{"formula": "Sn on Ta's site in amorphous Ta75Si25", "case": "mean over sites", "xc": "RPBE on r2SCAN geometries", "remark": "not checked against measurements; a learned potential made the glass", "formation energy of the substitutional atom, bulk Sn and Ta references [eV]": 1.22}
{"formula": "Cu_Ir defect 0.3 Å beneath the Al/Ir-terminated (110) surface of IrAl", "xc": "r2SCAN+rVV10 on rescaled rev-vdW-DF2 geometries", "remark": "the same calculation in rev-vdW-DF2 missed its lab check on pure metals", "substitution energy of Cu for Ir relative to bulk Cu and bulk Ir [eV]": 0.84, "segregation energy relative to the equivalent site 4.4 Å below the surface (negative if this site is favored) [eV]": -0.84}
{"formula": "Ni in place of one Cu atom 1.0 Å below the Al-terminated θ-CuAl2(001) surface", "xc": "RPBE on rescaled rev-vdW-DF2 geometries", "remark": "the same calculation in rev-vdW-DF2 missed its lab check on pure metals", "formation energy of substitutional Ni with respect to elemental solid Cu and ferromagnetic bulk Ni [eV]": -1.01, "segregation energy relative to the equivalent site 3.5 Å below the surface (negative if this site is favored) [eV]": -0.02}
{"formula": "B in place of one Si atom 3.1 Å below the Ni-terminated δ-Ni2Si(100) surface", "case": "axes b < a < c", "xc": "rev-vdW-DF2", "remark": "this method missed its lab check on pure metals; the clean slab may be magnetic", "reaction energy of B-for-Si substitution by BH3 gas, with 3/2 H2(g) and solid Si as by-products [eV]": 0.22}
{"formula": "single Cl-for-Co substitution 4.3 Å under the mixed Co–Si termination of CoSi(100)", "xc": "r2SCAN+rVV10 on rescaled rev-vdW-DF2 geometries", "remark": "the same calculation in rev-vdW-DF2 missed its lab check on pure metals; the slab may have a lower magnetic state; the clean slab may be magnetic; metastable, as a structure with a displaced host atom lies lower", "substitution energy with Cl referenced to HCl(g) − ½ H2(g) and Co to ferromagnetic bulk Co [eV]": 7.04}
{"formula": "single Zn-for-Al substitution 2.5 Å under the mixed Al–Sc termination of Al3Sc(111)", "xc": "RPBE on rescaled rev-vdW-DF2 geometries", "remark": "the same calculation in rev-vdW-DF2 missed its lab check on pure metals", "substitution energy of Zn for Al relative to bulk Zn and bulk Al [eV]": 0.24, "segregation energy relative to the equivalent site 4.9 Å below the surface (negative if this site is favored) [eV]": 0.09}
{"formula": "single Hf-for-Mo substitution 2.4 Å under the terminating Si plane of Mo3Si(110)", "xc": "BEEF-vdW on rescaled rev-vdW-DF2 geometries", "remark": "the same calculation in rev-vdW-DF2 missed its lab check on pure metals", "substitution energy of Hf for Mo relative to bulk Hf and bulk Mo [eV]": 0.12, "segregation energy relative to the equivalent site 4.1 Å below the surface (negative if this site is favored) [eV]": 0.20}
{"formula": "substitutional As atom in the topmost atomic layer of the stepped Ir(211) surface", "xc": "BEEF-vdW on rescaled rev-vdW-DF2 geometries", "remark": "the same calculation in rev-vdW-DF2 missed its lab check on pure metals", "reaction energy of As-for-Ir substitution by AsH3 gas, with 3/2 H2(g) and solid Ir as by-products [eV]": -2.42, "segregation energy relative to the equivalent site 4.6 Å below the surface (negative if this site is favored) [eV]": -3.22}
{"formula": "single Ti-for-Sc substitution in the terminating Sc plane of ScSi(010)", "case": "axes c < a < b", "xc": "RPBE on rescaled rev-vdW-DF2 geometries", "remark": "the same calculation in rev-vdW-DF2 missed its lab check on pure metals", "substitution energy of Ti for Sc relative to bulk Ti and bulk Sc [eV]": 0.72, "segregation energy relative to the equivalent site 4.8 Å below the surface (negative if this site is favored) [eV]": 0.30}
{"formula": "substitutional Al on the W site in amorphous W4N", "case": "arithmetic mean over sites", "xc": "RPBE on r2SCAN geometries", "remark": "not checked against measurements; a learned potential made the glass", "formation energy of the substitutional atom, bulk Al and W references [eV]": -0.39}
{"formula": "Sb substituting for one Pd atom in the first layer of the Pd(100) surface", "xc": "r2SCAN+rVV10 on rescaled rev-vdW-DF2 geometries", "remark": "the same calculation in rev-vdW-DF2 missed its lab check on pure metals", "reaction energy of Sb-for-Pd substitution by SbH3 gas, with 3/2 H2(g) and solid Pd as by-products [eV]": -4.13, "segregation energy relative to the equivalent site 3.9 Å below the surface (negative if this site is favored) [eV]": -0.61}
{"formula": "P in place of one Si atom 0.4 Å below the Si-terminated NbSi2(10-12) surface", "xc": "RPBE on rescaled rev-vdW-DF2 geometries", "remark": "the same calculation in rev-vdW-DF2 missed its lab check on pure metals", "reaction energy of P-for-Si substitution by PH3 gas, with 3/2 H2(g) and solid Si as by-products [eV]": -0.73, "segregation energy relative to the equivalent site 4.1 Å below the surface (negative if this site is favored) [eV]": -0.71}
{"formula": "γ-TiAl(110) slab with one S-for-Al substitution 2.7 Å from its Al-terminated surface", "case": "Miller indices refer to the four-atom cell", "xc": "RPBE on rescaled rev-vdW-DF2 geometries", "remark": "the same calculation in rev-vdW-DF2 missed its lab check on pure metals", "incorporation energy of S in place of Al (vs. gaseous H2S less H2 for S, crystalline Al for the removed atom) [eV]": 1.00, "segregation energy relative to the equivalent site 5.5 Å below the surface (negative if this site is favored) [eV]": 0.10}
{"formula": "Cu(100) slab with a single Sb-for-Cu substitution at 1.8 Å depth", "xc": "RPBE on rescaled rev-vdW-DF2 geometries", "remark": "the same calculation in rev-vdW-DF2 missed its lab check on pure metals; metastable, as a structure with a displaced host atom lies lower", "reaction energy of Sb-for-Cu substitution by SbH3 gas, with 3/2 H2(g) and solid Cu as by-products [eV]": -0.27, "segregation energy relative to the equivalent site 5.4 Å below the surface (negative if this site is favored) [eV]": 0.24}
{"formula": "Ti in place of one Ru atom in the top plane of the Al/Ru-terminated RuAl(110) surface", "xc": "BEEF-vdW on rescaled rev-vdW-DF2 geometries", "remark": "the same calculation in rev-vdW-DF2 missed its lab check on pure metals", "substitution energy of Ti for Ru relative to bulk Ti and bulk Ru [eV]": -0.53, "segregation energy relative to the equivalent site 4.2 Å below the surface (negative if this site is favored) [eV]": -0.52}
{"formula": "N_Si defect 3.3 Å beneath the Ni/Si-terminated (010) surface of NiSi", "case": "b < a < c setting", "xc": "r2SCAN+rVV10 on rescaled rev-vdW-DF2 geometries", "remark": "the same calculation in rev-vdW-DF2 missed its lab check on pure metals", "reaction energy of N-for-Si substitution by NH3 gas, with 3/2 H2(g) and solid Si as by-products [eV]": 3.85, "segregation energy relative to the equivalent site 5.0 Å below the surface (negative if this site is favored) [eV]": -0.07}
{"formula": "chlorine incorporated at one Si lattice site 1.5 Å beneath the IrSi(011) surface (Si-terminated)", "case": "b < a < c setting", "xc": "r2SCAN+rVV10 on rescaled rev-vdW-DF2 geometries", "remark": "the same calculation in rev-vdW-DF2 missed its lab check on pure metals; metastable, as the impurity lies over 1 eV lower away from the site", "substitution energy ΔE_sub (Cl source: HCl gas minus 0.5 H2, Si sink: solid Si) [eV]": 4.32}
{"formula": "silicon incorporated at one Al lattice site 4.0 Å beneath the Al3Ta(110) surface (Al-terminated)", "xc": "BEEF-vdW on rescaled rev-vdW-DF2 geometries", "remark": "the same calculation in rev-vdW-DF2 missed its lab check on pure metals", "substitution energy of Si for Al relative to bulk Si and bulk Al [eV]": 0.15}
{"formula": "substitutional Cu on the Mo site in amorphous MoN", "case": "arithmetic mean over sites", "xc": "r2SCAN meta-GGA", "remark": "not checked against measurements; a learned potential made the glass", "formation energy of the substitutional atom, bulk Cu and Mo references [eV]": 1.78}
{"formula": "Rh on W's site in amorphous W2C", "case": "mean over sites", "xc": "PBEsol on r2SCAN geometries", "remark": "not checked against measurements; a learned potential made the glass", "formation energy of the substitutional atom, bulk Rh and W references [eV]": 0.04}
{"formula": "Pt substituting for one Mo atom in the first layer of the Mo(100) surface", "xc": "rev-vdW-DF2", "remark": "this method missed its lab check on pure metals", "substitution energy of Pt for Mo relative to bulk Pt and bulk Mo [eV]": -1.62, "segregation energy relative to the equivalent site 4.6 Å below the surface (negative if this site is favored) [eV]": -1.77}
{"formula": "Sc substituting for one Al atom in the top layer of Al/Ni-terminated NiAl(110)", "xc": "r2SCAN+rVV10 on rescaled rev-vdW-DF2 geometries", "remark": "the same calculation in rev-vdW-DF2 missed its lab check on pure metals", "substitution energy of Sc for Al relative to bulk Sc and bulk Al [eV]": -0.25, "segregation energy relative to the equivalent site 4.2 Å below the surface (negative if this site is favored) [eV]": -0.97}
{"formula": "Ti(0001) slab with a single I-for-Ti substitution at 2.2 Å depth", "xc": "rev-vdW-DF2", "remark": "this method missed its lab check on pure metals; magnetic, but relaxed without spin", "substitution energy ΔE_sub (I source: HI gas minus 0.5 H2, Ti sink: solid Ti) [eV]": 0.83}
{"formula": "B_Si defect 4.5 Å beneath the Mo/Si-terminated tetragonal MoSi2(110) surface", "xc": "RPBE on rescaled rev-vdW-DF2 geometries", "remark": "the same calculation in rev-vdW-DF2 missed its lab check on pure metals", "reaction energy of B-for-Si substitution by BH3 gas, with 3/2 H2(g) and solid Si as by-products [eV]": 0.84}
{"formula": "C in place of one N atom 0.8 Å below the N-terminated ε-TaN(10-11) surface", "xc": "BEEF-vdW on rescaled rev-vdW-DF2 geometries", "remark": "the same calculation in rev-vdW-DF2 missed its lab check on pure metals", "substitution energy (C taken from gaseous CH4 minus 2 H2, N returned to gaseous NH3 minus 3/2 H2) [eV]": 2.07}
{"formula": "Pt(111) slab with a single Sn-for-Pt substitution at 2.3 Å depth", "xc": "RPBE on rescaled rev-vdW-DF2 geometries", "remark": "the same calculation in rev-vdW-DF2 missed its lab check on pure metals", "energy to substitute tin for platinum, with solid α-tin and solid platinum as reservoirs [eV]": -1.50, "segregation energy relative to the equivalent site 4.6 Å below the surface (negative if this site is favored) [eV]": -0.26}
{"formula": "B filling a single Rh vacancy 3.3 Å beneath the MnP-type RhSi(011) surface with Si termination", "case": "B relaxes to an off-site position, axes chosen so that b < a < c", "xc": "RPBE on rescaled rev-vdW-DF2 geometries", "remark": "the same calculation in rev-vdW-DF2 missed its lab check on pure metals", "reaction energy of B-for-Rh substitution by BH3 gas, with 3/2 H2(g) and solid Rh as by-products [eV]": 2.63}
{"formula": "single C-for-Pt substitution 1.0 Å under the terminating Si plane of PtSi(011)", "case": "C relaxes to an off-site position, axes chosen so that b < a < c", "xc": "r2SCAN+rVV10 on rescaled rev-vdW-DF2 geometries", "remark": "the same calculation in rev-vdW-DF2 missed its lab check on pure metals", "formation energy of substitutional C at the Pt site with respect to CH4(g) − 2 H2(g) and Pt(s) [eV]": 4.24, "segregation energy relative to the equivalent site 4.0 Å below the surface (negative if this site is favored) [eV]": 0.08}
{"formula": "Sb in place of one Si atom in the top plane of the Ru/Si-terminated CsCl-type RuSi(110) surface", "case": "Sb displaced from the lattice site after relaxation", "xc": "r2SCAN+rVV10 on rescaled rev-vdW-DF2 geometries", "remark": "the same calculation in rev-vdW-DF2 missed its lab check on pure metals", "reaction energy of Sb-for-Si substitution by SbH3 gas, with 3/2 H2(g) and solid Si as by-products [eV]": -1.75, "segregation energy relative to the equivalent site 4.2 Å below the surface (negative if this site is favored) [eV]": -3.13}
{"formula": "single In-for-Al substitution 2.1 Å under the mixed Al–Co termination of CoAl(110)", "xc": "RPBE on rescaled rev-vdW-DF2 geometries", "remark": "the same calculation in rev-vdW-DF2 missed its lab check on pure metals; run without spin, though it may be magnetic", "reaction energy of In-for-Al substitution by InH3 gas, with 3/2 H2(g) and solid Al as by-products [eV]": 0.46, "segregation energy relative to the equivalent site 4.1 Å below the surface (negative if this site is favored) [eV]": -0.04}
{"formula": "Rh on Ti's site in amorphous Ti47N33O20", "case": "mean over sites", "xc": "RPBE on r2SCAN geometries", "remark": "not checked against measurements; a learned potential made the glass", "formation energy of the substitutional atom, bulk Rh and Ti references [eV]": 2.89}
{"formula": "Cu in place of one Ni atom 2.0 Å below the ferromagnetic Ni(111) surface", "xc": "r2SCAN+rVV10 on rescaled rev-vdW-DF2 geometries", "remark": "the same calculation in rev-vdW-DF2 missed its lab check on pure metals", "Cu_Ni defect formation energy (μ_Cu from solid Cu, μ_Ni from ferromagnetic bulk Ni) [eV]": 0.14, "segregation energy relative to the equivalent site 4.0 Å below the surface (negative if this site is favored) [eV]": -0.10}